Task: estimate the r2SCAN+rVV10 result for an O dangling bond (back-bonded to two Hf atoms) with added H near the amorphous HfO₂/monolayer MoS₂ interface (depth in a-HfO₂ = 1.2 Å, relative to interface 2) (remark: one site in one model; a lower structure may be missing; not checked against measurements).
Answer: binding energy (positive if bound) relative to interstitial H 5.4 Å into the amorphous HfO2 (Fermi level at the VBM of monolayer MoS2) 0.36 eV, binding energy (positive if bound) relative to interstitial H 5.4 Å into the amorphous HfO2 (Fermi level at mid-gap of monolayer MoS2) 0.38 eV and binding energy (positive if bound) relative to interstitial H 5.4 Å into the amorphous HfO2 (Fermi level at the CBM of monolayer MoS2) 0.38 eV